Formula	System	Method	Remark	Result
amorphous In-Ga-Zn oxide (In:Ga:Zn = 4:1:1)	Ga atom (bonded to 4 O at 1.82 to 1.90 Å), defect-free, quenched sample 3	LAK on r2SCAN geometries	such values missed their lab check; a learned potential made the glass	gallium-71 quadrupolar coupling C_Q 16.3 MHz
glassy InGaZnO4	Ga atom (bonded to 4 O; 2.71 Å from the defect) at interstitial H (charge -1; as H on metal; nearest metals In at 1.8 Å, In at 2.0 Å, Ga at 2.7 Å, Zn at 2.7 Å and Zn at 3.0 Å)	r²SCAN	such values missed their lab check; a learned potential made the glass; usually not the lowest form at this charge; includes a lasting rearrangement of the glass; the sign means little, as η is near 1	gallium-71 quadrupolar coupling C_Q 14.4 MHz; quadrupolar asymmetry parameter ηQ 0.96
amorphous In-Ga-Zn oxide (In:Ga:Zn = 1:3:2)	Ga atom (bonded to 6 O at 1.91 to 2.34 Å), defect-free, quenched sample 1	HSE06 on r2SCAN geometries	such values missed their lab check; a learned potential made the glass	gallium-71 quadrupolar coupling C_Q 20.0 MHz
amorphous Ga2O3	Ga atom (bonded to 5 O; 3.87 Å from the defect) at an O vacancy (charge 0; the missing O was bonded to 3 Ga; nearest metals Ga at 1.7 Å, Ga at 1.9 Å, Ga at 3.1 Å, Ga at 3.2 Å and Ga at 3.7 Å)	HSE06 on r2SCAN geometries	such values missed their lab check; a learned potential made the glass; includes a lasting rearrangement of the glass	gallium-71 quadrupolar coupling C_Q -20.8 MHz
amorphous In-Ga-Zn-O (In:Ga:Zn = 1:1:2)	Ga atom (bonded to 4 O; 3.55 Å from the defect) at an O vacancy holding one H (charge +1; as H on metal; the missing O was bonded to 1 In, 1 Ga and 2 Zn; nearest metals In at 2.0 Å, Zn at 2.3 Å, Zn at 2.4 Å, Ga at 2.7 Å and Zn at 3.5 Å)	r²SCAN	such values missed their lab check; a learned potential made the glass; includes a lasting rearrangement of the glass	gallium-71 quadrupolar coupling C_Q 12.0 MHz; quadrupolar asymmetry parameter ηQ 0.83
amorphous In-Ga-Zn oxide (In:Ga:Zn = 1:3:6)	Ga atom (bonded to 4 O at 1.84 to 1.90 Å), defect-free, quenched sample 3	HSE06 on r2SCAN geometries	such values missed their lab check; a learned potential made the glass	gallium-71 quadrupolar coupling C_Q 7.8 MHz
amorphous In-Ga oxide (In:Ga = 1:5)	Ga atom (bonded to 5 O; 3.62 Å from the defect) at interstitial H (charge -1; as H on metal; nearest metals Ga at 1.5 Å, Ga at 2.5 Å, In at 2.5 Å, Ga at 3.0 Å and Ga at 3.2 Å)	HSE06 on r2SCAN geometries	such values missed their lab check; a learned potential made the glass; usually not the lowest form at this charge; includes a lasting rearrangement of the glass	gallium-71 quadrupolar coupling C_Q 23.0 MHz
amorphous In-Ga-Zn-O (In:Ga:Zn = 2:1:1)	Ga atom (bonded to 4 O; 3.79 Å from the defect) at interstitial H (charge -1; as a hydroxyl; nearest metals In at 2.5 Å, Zn at 2.6 Å, Ga at 2.6 Å, In at 2.6 Å and In at 3.0 Å)	HSE06 on r2SCAN geometries	such values missed their lab check; a learned potential made the glass; it may ionize in a larger cell; metals trap two of the electrons, and in HSE06 such forms are almost never as stable as charge +1; includes a lasting rearrangement of the glass	gallium-71 quadrupolar coupling C_Q 8.1 MHz
amorphous In-Ga-Zn-O (In:Ga:Zn = 2:1:2)	Ga atom (bonded to 4 O; to 5 O without the defect; 2.97 Å from the defect) at interstitial H (charge -1; as H on metal; nearest metals Zn at 1.8 Å, In at 1.8 Å, Zn at 3.0 Å, Ga at 3.0 Å and In at 3.0 Å)	HSE06 on r2SCAN geometries	such values missed their lab check; a learned potential made the glass; usually not the lowest form at this charge; includes a lasting rearrangement of the glass	gallium-71 quadrupolar coupling C_Q -16.0 MHz
amorphous Ga-Zn oxide (Ga:Zn = 2:1)	Ga atom (bonded to 4 O at 1.82 to 1.87 Å) (the lower in coupling of 2 such), defect-free, quenched sample 1	r2SCAN with semicore states	such values missed their lab check; a learned potential made the glass	gallium-71 quadrupolar coupling C_Q 15.8 MHz
amorphous gallium-zinc oxide (5:1 Ga:Zn)	Ga atom (bonded to 5 O at 1.88 to 2.12 Å), no defects, quench #2	r2SCAN with semicore states	such values missed their lab check; a learned potential made the glass	gallium-71 quadrupolar coupling C_Q 11.3 MHz